We ran HSE06 on r2SCAN geometries on a Ga atom (bonded to 4 O; 2.94 Å from the defect) at interstitial H (charge -1; as a hydroxyl; nearest metals Zn at 2.4 Å, Zn at 2.4 Å, Ga at 2.5 Å, In at 2.9 Å and Ga at 2.9 Å) in amorphous InGaZnO4 with a low mass density of 5.53 g cm⁻³ (remark: such values missed their lab check; a learned potential made the glass; metals trap two of the electrons, and in HSE06 such forms are almost never as stable as charge +1; includes a lasting rearrangement of the glass) and found that its ⁷¹Ga quadrupolar coupling constant C_Q is -18.0 MHz.
When a Ga atom (bonded to 4 O; 2.92 Å from the defect) at interstitial H (charge -1; as H on metal; nearest metals Ga at 1.5 Å, Ga at 2.9 Å, Ga at 2.9 Å, Ga at 3.0 Å and Ga at 3.3 Å) in Ga2O3 (amorphous) is calculated with HSE06 on r2SCAN geometries (remark: such values missed their lab check; a learned potential made the glass; usually not the lowest form at this charge), the ⁷¹Ga quadrupolar coupling constant C_Q is -22.7 MHz.